Compound	Symmetry	Method	c<sub>33</sub> [GPa]	c<sub>44</sub> [GPa]	VRH Poisson's ratio	Aggregate compressional wave velocity V<sub>P</sub> [km s⁻¹]	v<sub>t</sub> (polycrystal) [km s⁻¹]	Θ<sub>D</sub> (elastic) [K]
Sr2RhAuN	P4/mmm	GGA-PBEsol	313.5	26.17	0.283	4.108	2.261	271.0